We ran r²SCAN on a neutral Pd-on-Mn antisite defect in BiPd5Mn (P4/mmm, no. 123) (supercell size: 28 atoms, reference: pure elements) (remark: doubtful: it includes the strain energy of another functional's geometry) and found that its defect formation energy is 1.60 eV.
We ran HSE06 on a neutral H interstitial defect in RuW5Ta6 (Immm, no. 71) (supercell size: 24 atoms, reference: pure elements) (remark: doubtful: it includes the strain energy of another functional's geometry) and found that its defect formation energy is -0.08 eV.
We ran PBEsol on a neutral C interstitial defect in Ti3Zr2HfN6 (P2/m, no. 10) (supercell size: 24 atoms, reference: pure elements) and found that its defect formation energy is 3.67 eV.
When a neutral Se-site vacancy in AgAlSe2 (silver aluminium selenide) (R-3m, no. 166) (supercell size: 28 atoms, reference: pure elements) is calculated with r²SCAN, the defect formation energy is 2.68 eV.
When a neutral O self-interstitial in pyrochlore gadolinium iridate (supercell size: 44 atoms, reference: pure elements) is calculated with r²SCAN, the defect formation energy is 1.95 eV.
When a neutral Ir-on-Zn antisite in Ir2ZnGa (P4/mmm) (32-atom cell, from the pure elements) is calculated with PBEsol (remark: doubtful), the defect formation energy is 1.95 eV.
We ran PBEsol on a neutral Ba interstitial in BaSr15 (P4/mmm) (32-atom cell, Sr-rich) and found that its defect formation energy is 1.75 eV.
We ran PET-OMat-S (machine-learned potential) on a neutral C interstitial defect in GaZnMg6 (C2/m, no. 12) (supercell size: 32 atoms, reference: pure elements) and found that its defect formation energy is 0.81 eV.